DFT results

The (100) surface of Mn2AlSi in I4/mmm (3.7 Å film) was studied in HISS, where its computed band gap Eg equals 0.0 eV.